Computed values

Task: estimate the PBEsol result for Cu2AgNi (space group I4/mmm, #139) (remark: doubtful).
Answer: mean density of states in a window of roughly ±0.2 eV centred on E_F 0.446 states/eV per atom

Q: What does PBEsol give for cubic Laves phase Rh2La?
A: The mean density of states in a window of roughly ±0.2 eV centred on E_F is 0.485 states/eV per atom, the intraband plasma frequency ω_p (isotropic average) is 3.607 eV and the direction-averaged ρλ is 17.64 10⁻¹⁶ Ω m².

Task: estimate the PBEsol result for YAg2Cd (space group Fm-3m) (on the lattice of MgAg2Cd).
Answer: mean density of states in a window of roughly ±0.2 eV centred on E_F 0.611 states/eV per atom and ⟨v_F⟩ 5.306 10⁵ m/s

Q: What does PBE give for CsCl-type AlRu (under biaxial strain of -3% in the (001) plane)?
A: The mean density of states in a window of roughly ±0.2 eV centred on E_F is 0.758 states/eV per atom, the ⟨v_F⟩ is 5.658 10⁵ m/s, the intraband plasma frequency ω_p (isotropic average) is 7.874 eV, the intraband plasma frequency ω_p (E ∥ ab) is 7.857 eV, the ħω_p,c is 7.908 eV and the direction-averaged ρλ is 5.550 10⁻¹⁶ Ω m².

Task: estimate the r2SCAN result for Al2Ru (space group P4/mmm, #123).
Answer: mean density of states in a window of roughly ±0.2 eV centred on E_F 0.337 states/eV per atom, ⟨v_F⟩ 8.709 10⁵ m/s, intraband plasma frequency ω_p (isotropic average) 6.533 eV, intraband plasma frequency ω_p (E ∥ ab) 6.970 eV, ħω_p,c 5.558 eV and direction-averaged ρλ 10.56 10⁻¹⁶ Ω m²

Q: What does optB88-vdW give for Ba2N (space group R-3m, #166) (under biaxial strain of +3% in the (0001) plane)?
A: The mean density of states in a window of roughly ±0.2 eV centred on E_F is 0.537 states/eV per atom, the ⟨v_F⟩ is 3.097 10⁵ m/s and the average of the two in-plane principal stresses (tension taken as positive) is 2.030 GPa.

Task: estimate the PW91 result for hcp Sc.
Answer: mean density of states in a window of roughly ±0.2 eV centred on E_F 1.998 states/eV per atom and ⟨v_F⟩ 2.288 10⁵ m/s

Task: estimate the LDA result for WGe (space group P-6m2).
Answer: mean density of states in a window of roughly ±0.2 eV centred on E_F 0.298 states/eV per atom and ⟨v_F⟩ 4.921 10⁵ m/s

Q: What does LDA (VWN) give for A7 Sb (under uniaxial strain of +1% in the [1-100] direction, other dimensions fixed) (remark: doubtful)?
A: The mean density of states in a window of roughly ±0.2 eV centred on E_F is 0.072 states/eV per atom.

Q: What does LDA give for cubic TaC (at 4 GPa)?
A: The mean density of states in a window of roughly ±0.2 eV centred on E_F is 0.298 states/eV per atom and the ⟨v_F⟩ is 10.04 10⁵ m/s.

Q: What does LDA (VWN) give for ZnCd2Ge (space group F-43m, #216)?
A: The mean density of states in a window of roughly ±0.2 eV centred on E_F is 0.333 states/eV per atom and the ⟨v_F⟩ is 9.457 10⁵ m/s.

Q: What does r2SCAN give for L21 AlRu2Ti?
A: The mean density of states in a window of roughly ±0.2 eV centred on E_F is 0.858 states/eV per atom, the ⟨v_F⟩ is 3.433 10⁵ m/s, the intraband plasma frequency ω_p (isotropic average) is 4.818 eV and the direction-averaged ρλ is 8.450 10⁻¹⁶ Ω m².